Simulation summary

Mg$_{7}$Se$_{5}$Te$_{2}$ (#160)
functional: MACE-MPA-0 (machine-learned potential)
C$_{44}$: 13.60 GPa
Poisson's ratio (Voigt–Reuss–Hill average): 0.341
aggregate compressional wave velocity V$_{P}$: 4.500 km/s
polycrystalline shear wave velocity: 2.213 km/s
Θ$_{D}$ (elastic): 240.7 K

Sc$_{3}$IrRhPb (#139)
functional: PET-MAD-S 1.6 (machine-learned potential)
C$_{44}$: 29.27 GPa
Poisson's ratio (Voigt–Reuss–Hill average): 0.312
aggregate compressional wave velocity V$_{P}$: 3.907 km/s
polycrystalline shear wave velocity: 2.041 km/s
Θ$_{D}$ (elastic): 253.2 K

TaRu$_{2}$RhAl$_{2}$ (#99)
functional: PET-OMat-S (machine-learned potential)
C$_{44}$: 92.18 GPa
Poisson's ratio (Voigt–Reuss–Hill average): 0.296
aggregate compressional wave velocity V$_{P}$: 5.660 km/s
polycrystalline shear wave velocity: 3.045 km/s
Θ$_{D}$ (elastic): 414.8 K

Ga$_{2}$SnI$_{6}$ (#146)
functional: SevenNet-0+D3(BJ) (machine-learned potential)
C$_{44}$: 4.89 GPa
Poisson's ratio (Voigt–Reuss–Hill average): 0.327

Ti$_{4}$CrC$_{2}$N$_{3}$ (#107)
functional: MACE-MPA-0 (machine-learned potential)
remark: not the ground state
C$_{44}$: 143.6 GPa
Poisson's ratio (Voigt–Reuss–Hill average): 0.224
aggregate compressional wave velocity V$_{P}$: 9.478 km/s
polycrystalline shear wave velocity: 5.654 km/s
Θ$_{D}$ (elastic): 878.5 K

ordered Mg$_{3}$Ga$_{0.5}$Al$_{0.5}$ (#123)
functional: DFT (LDA)
remark: doubtful: the k-mesh, or the interpolation on it, may be too coarse
C$_{44}$: 34.18 GPa

FePt$_{4}$Zn (#123)
functional: PET-OMat-S (machine-learned potential)
C$_{44}$: 80.31 GPa
Poisson's ratio (Voigt–Reuss–Hill average): 0.339
aggregate compressional wave velocity V$_{P}$: 4.061 km/s
polycrystalline shear wave velocity: 2.003 km/s
Θ$_{D}$ (elastic): 273.1 K

Ag5Zn3 (P4/mmm)
functional: PET-MAD-S 1.6 (machine-learned potential)
C$_{44}$: 38.43 GPa
Poisson's ratio (Voigt–Reuss–Hill average): 0.355
aggregate compressional wave velocity V$_{P}$: 3.575 km/s
polycrystalline shear wave velocity: 1.696 km/s
Θ$_{D}$ (elastic): 224.7 K

LiAgWO$_{4}$ (#82)
functional: MACE-MPA-0 (machine-learned potential)
C$_{44}$: 15.62 GPa
Poisson's ratio (Voigt–Reuss–Hill average): 0.344
aggregate compressional wave velocity V$_{P}$: 3.136 km/s
polycrystalline shear wave velocity: 1.529 km/s
Θ$_{D}$ (elastic): 198.2 K

ScPtCuAl (#216)
functional: DFT-PBEsol
C$_{44}$: 56.37 GPa
Poisson's ratio (Voigt–Reuss–Hill average): 0.376
aggregate compressional wave velocity V$_{P}$: 4.685 km/s
polycrystalline shear wave velocity: 2.090 km/s
Θ$_{D}$ (elastic): 283.8 K

AgNi$_{2}$IO$_{6}$ (#146)
functional: DFT-PBEsol
remark: not the ground state; doubtful: the run may have ended in a false, metastable or unconverged electronic or spin state
C$_{44}$: 20.47 GPa
largest atomic spin magnetic moment: 1.536 μ_B

Al$_{5}$MoRh$_{4}$ (#123)
functional: PET-OMat-S (machine-learned potential)
C$_{44}$: 108.8 GPa
Poisson's ratio (Voigt–Reuss–Hill average): 0.302
aggregate compressional wave velocity V$_{P}$: 6.186 km/s
polycrystalline shear wave velocity: 3.293 km/s
Θ$_{D}$ (elastic): 455.9 K

CoNi$_{3}$Cu$_{2}$ (#156)
functional: EAM (force field)
C$_{44}$: 61.80 GPa
Poisson's ratio (Voigt–Reuss–Hill average): 0.293
aggregate compressional wave velocity V$_{P}$: 5.264 km/s
polycrystalline shear wave velocity: 2.848 km/s
Θ$_{D}$ (elastic): 422.3 K

SrMgF$_{4}$ (#88)
functional: SevenNet-l3i5 (machine-learned potential)
C$_{44}$: 18.88 GPa
Poisson's ratio (Voigt–Reuss–Hill average): 0.393
aggregate compressional wave velocity V$_{P}$: 4.681 km/s
polycrystalline shear wave velocity: 1.963 km/s
Θ$_{D}$ (elastic): 269.4 K

Hf$_{3}$Fe$_{4}$Al (#166)
functional: PET-OMat-S (machine-learned potential)
C$_{44}$: 99.43 GPa
Poisson's ratio (Voigt–Reuss–Hill average): 0.281
aggregate compressional wave velocity V$_{P}$: 5.016 km/s
polycrystalline shear wave velocity: 2.769 km/s
Θ$_{D}$ (elastic): 377.1 K

RbIrS$_{2}$ (#164)
functional: MACE-MPA-0+D3(BJ) (machine-learned potential)
C$_{44}$: 36.99 GPa
Poisson's ratio (Voigt–Reuss–Hill average): 0.266
aggregate compressional wave velocity V$_{P}$: 4.532 km/s
polycrystalline shear wave velocity: 2.558 km/s
Θ$_{D}$ (elastic): 306.2 K

InN (#136)
functional: MACE-MPA-0 (machine-learned potential)
C$_{44}$: 43.11 GPa
Poisson's ratio (Voigt–Reuss–Hill average): 0.319
Vickers hardness predicted by an empirical model: 6.833 GPa
aggregate compressional wave velocity V$_{P}$: 5.198 km/s
polycrystalline shear wave velocity: 2.678 km/s
Θ$_{D}$ (elastic): 347.5 K
experiment: InN (P63mc): Vickers hardness 11.2 GPa, Debye temperature 660 K (298 K)

Ti$_{4}$C$_{3}$ (#166)
functional: SevenNet-l3i5 (machine-learned potential)
C$_{44}$: 68.38 GPa
Poisson's ratio (Voigt–Reuss–Hill average): 0.262
aggregate compressional wave velocity V$_{P}$: 8.316 km/s
polycrystalline shear wave velocity: 4.721 km/s
Θ$_{D}$ (elastic): 689.7 K

CuAgSn$_{6}$ (#148)
functional: PET-OMat-S (machine-learned potential)
C$_{44}$: 6.12 GPa
Poisson's ratio (Voigt–Reuss–Hill average): 0.453
aggregate compressional wave velocity V$_{P}$: 2.578 km/s
polycrystalline shear wave velocity: 0.753 km/s
Θ$_{D}$ (elastic): 86.85 K

CaPbMo$_{2}$O$_{8}$ (#82)
functional: SevenNet-l3i5 (machine-learned potential)
C$_{44}$: 22.42 GPa
Poisson's ratio (Voigt–Reuss–Hill average): 0.329
aggregate compressional wave velocity V$_{P}$: 4.267 km/s
polycrystalline shear wave velocity: 2.152 km/s
Θ$_{D}$ (elastic): 293.8 K

Nb$_{2}$SiC (#194)
functional: PET-OMAD-S (machine-learned potential)
C$_{44}$: 172.8 GPa
Poisson's ratio (Voigt–Reuss–Hill average): 0.276
aggregate compressional wave velocity V$_{P}$: 7.024 km/s
polycrystalline shear wave velocity: 3.909 km/s
Θ$_{D}$ (elastic): 541.5 K

Cr$_{4}$AgZnTe$_{8}$ (#216)
functional: DFT-r2SCAN
C$_{44}$: 20.02 GPa
largest atomic spin magnetic moment: 3.261 μ_B
Poisson's ratio (Voigt–Reuss–Hill average): 0.347
aggregate compressional wave velocity V$_{P}$: 3.626 km/s
polycrystalline shear wave velocity: 1.754 km/s
Θ$_{D}$ (elastic): 196.1 K

Ti$_{6}$Sc$_{2}$N (#164)
functional: DFT-PBEsol
C$_{44}$: 56.52 GPa
Poisson's ratio (Voigt–Reuss–Hill average): 0.297
aggregate compressional wave velocity V$_{P}$: 6.210 km/s
polycrystalline shear wave velocity: 3.334 km/s
Θ$_{D}$ (elastic): 434.1 K

NaIn$_{3}$Sb$_{2}$Te$_{2}$ (#115)
functional: DFT-PBEsol
C$_{44}$: 5.18 GPa
Poisson's ratio (Voigt–Reuss–Hill average): 0.371
aggregate compressional wave velocity V$_{P}$: 2.916 km/s
polycrystalline shear wave velocity: 1.322 km/s
Θ$_{D}$ (elastic): 133.9 K

La2MnCo3P4 (P-4m2), on the lattice of La2MnIr3P4
functional: SevenNet-0 (machine-learned potential)
C$_{44}$: 24.78 GPa
Poisson's ratio (Voigt–Reuss–Hill average): 0.269
aggregate compressional wave velocity V$_{P}$: 3.562 km/s
polycrystalline shear wave velocity: 2.003 km/s
Θ$_{D}$ (elastic): 256.8 K

AgAl$_{3}$Bi$_{2}$Se$_{2}$ (#115)
functional: PET-OMat-S (machine-learned potential)
C$_{44}$: 23.65 GPa
Poisson's ratio (Voigt–Reuss–Hill average): 0.309
aggregate compressional wave velocity V$_{P}$: 3.552 km/s
polycrystalline shear wave velocity: 1.866 km/s
Θ$_{D}$ (elastic): 201.4 K

Co$_{5}$Al$_{3}$ (#156)
functional: PET-OMat-S (machine-learned potential)
C$_{44}$: 60.73 GPa
Poisson's ratio (Voigt–Reuss–Hill average): 0.303
aggregate compressional wave velocity V$_{P}$: 5.990 km/s
polycrystalline shear wave velocity: 3.184 km/s
Θ$_{D}$ (elastic): 460.1 K

Ti$_{2}$Ir$_{2}$Zn (#127)
functional: MACE-MPA-0 (machine-learned potential)
C$_{44}$: 56.75 GPa
Poisson's ratio (Voigt–Reuss–Hill average): 0.396

NiAg$_{8}$ (#139)
functional: EAM (force field)
C$_{44}$: 53.03 GPa
Poisson's ratio (Voigt–Reuss–Hill average): 0.358
aggregate compressional wave velocity V$_{P}$: 3.926 km/s
polycrystalline shear wave velocity: 1.848 km/s
Θ$_{D}$ (elastic): 243.0 K

Cd6HgSe7 (R3m)
functional: PET-OMAD-S+D3(BJ) (machine-learned potential)
C$_{44}$: 11.37 GPa
Poisson's ratio (Voigt–Reuss–Hill average): 0.391
aggregate compressional wave velocity V$_{P}$: 3.454 km/s
polycrystalline shear wave velocity: 1.462 km/s
Θ$_{D}$ (elastic): 163.4 K

YTlB2O6 (R-3)
functional: MACE-MPA-0+D3(BJ) (machine-learned potential)
C$_{44}$: 46.13 GPa
Poisson's ratio (Voigt–Reuss–Hill average): 0.338
aggregate compressional wave velocity V$_{P}$: 5.767 km/s
polycrystalline shear wave velocity: 2.851 km/s
Θ$_{D}$ (elastic): 417.5 K

hexagonal La$_{2}$O$_{3}$
functional: PET-OMat-S (machine-learned potential)
C$_{44}$: 55.00 GPa
Poisson's ratio (Voigt–Reuss–Hill average): 0.356
aggregate compressional wave velocity V$_{P}$: 4.978 km/s
polycrystalline shear wave velocity: 2.355 km/s
Θ$_{D}$ (elastic): 309.3 K
experiment: Debye temperature 433 K